formula & case & functional & remark & distance between Mg and its nearest neighbor C in the +4 charge state [Å] & displacement of Mg from the lattice site in charge state +4 [Å] & distance between Mg and its nearest neighbor C in the +3 charge state [Å] & displacement of Mg from the lattice site in charge state +3 [Å] & distance between Mg and its nearest neighbor C in the +1 charge state [Å] & displacement of Mg from the lattice site in charge state +1 [Å] \\
\hline
zinc-blende SiC & Mg-on-C substitution & DD-RSH-CAM & this charge state isn't settled & 2.13 & 1.31 & 2.14 & 1.29 & 2.14 & 1.27 \\